Computed values

formula & space group & case & functional & result \\
\hline
tetragonal LaZnSbO & P4/nmm & gap: G0W0, wavelength: 365, period: 100, width: 30, height: 150 & Meep, on r²SCAN with the gap of G₀W₀@r²SCAN & ER of the wire-grid polarizer (WGP) at 365 nm 35.8 dB; wire-grid polarizer transmittance at 365 nm 51 % \\
rhombohedral ZnInAsSe & R3m & - & r²SCAN+rVV10 & κ$_{L}$ along a at 300 K (BTE, r2SCAN) 9.79 W m-1 K-1; phonon thermal conductivity along b at 300 K from r²SCAN Boltzmann transport calculations 9.79 W m-1 K-1; lattice thermal conductivity along [001] at 300 K obtained by solving the BTE with r2SCAN force constants 10.60 W m-1 K-1; phonon MFP at 50% of cumulative κ$_{L}$ at 300 K from the Boltzmann transport equation with r2SCAN 105.4 nm; direction-averaged phonon thermal conductivity of the isotopically pure crystal at 300 K from the Boltzmann transport equation with r2SCAN 10.19 W m-1 K-1; r2SCAN BTE 4ph share of heat-carrying phonon scattering at T = 300 K 16.4 % \\